Calculated properties

Task: estimate the r2SCAN+U result for clinopyroxene NiCaGe2O6.
Answer: stiffness matrix element C46 6.1 GPa

Task: estimate the r2SCAN+rVV10 result for Rb3Ag2PuCl9 (space group C2/m).
Answer: hole effective mass perpendicular to the bc plane 2.2 m0, hole eff. mass (b direction) 8.2 m0 and c-axis hole effective mass 13 m0

Task: estimate the r2SCAN shifted to the HSE06 gap result for Mg2Si2AsP3 (space group C2).
Answer: n(0) 2.81, optical dielectric constant 7.90, optical constant n at 589 nm 3.08, Δn (long-wavelength limit) 0.028, optical anisotropy Δn (589 nm) 0.060 and photon energy hν at the 1 per micron onset of direct absorption 2.74 eV

Q: What does r²SCAN give for AmK3Si2O7 (space group #63)?
A: The magnetic polarization J is 0.33 T.

Q: What does r2SCAN+rVV10 give for C11H18Cl2N4OZn (space group #2)?
A: The C 2p PDOS per atom integrated over occupied states is 2.8, the DOS-weighted average of E − E_VBM over occupied C 2p states is -4.45 eV, the O 2p PDOS per atom integrated over occupied states is 5.0, the DOS-weighted average of E − E_VBM over occupied O 2p states is -4.45 eV, the Cl 3p PDOS per atom integrated over occupied states is 5.7 and the DOS-weighted average of E − E_VBM over occupied Cl 3p states is -1.44 eV.

Q: What does r2SCAN shifted to the HSE06 gap give for KNpO2(NO3)3 (space group C2/c)?
A: The photon energy hν at the 1 per micron onset of direct absorption is 4.81 eV, the computed excess of the optical onset over the energy gap is 1.20 eV, the photon energy hν at the 10 per micron onset of direct absorption is 5.20 eV, the 589 nm absorption coefficient due to k-conserving transitions is 0.00 per μm and the ideal solar conversion efficiency of a 0.5 micron thick PV cell without phonon-assisted absorption is 0.0 %.

Q: What does r2SCAN+rVV10 give for La6Sb5As (space group #12)?
A: The electronic density of states N(E_F) with SO coupling is 0.09 per eV per atom.

Task: estimate the r2SCAN+U result for MoScAc2O6 (space group #14).
Answer: splitting between the top valence band and the next same-spin band 0.13 eV

Task: estimate the r²SCAN result for Sn2AlY2 (space group #71).
Answer: unscreened free-carrier plasma energy ħω_p 4.40 eV, minimum Drude plasma frequency over polarization directions 3.03 eV, energy of the lowest plasmon mode 13.56 eV, solar absorptance α_s (opaque) 46 %, daylight transmittance of a 10 nm film 28 % and hyperbolic bandwidth 0.00 eV

Task: estimate the r2SCAN+U+rVV10 result for (NH4)2Cu(PO3F)2·2H2O (space group #12).
Answer: computed bandgap 2.51 eV

Q: What does r²SCAN give for GdRuO3 (space group Pnma)?
A: The stiffness matrix element C11 is 364 GPa, the stiffness matrix element C12 is 166 GPa, the stiffness matrix element C13 is 186 GPa, the stiffness matrix element C22 is 320 GPa, the stiffness matrix element C23 is 123 GPa and the stiffness matrix element C33 is 248 GPa.

Task: estimate the r2SCAN+U result for NiCaNa2F6 (space group #14).
Answer: out-of-plane (⊥ ab) electron effective mass m* 15 m0 and electron mass parallel to the b-axis 47 m0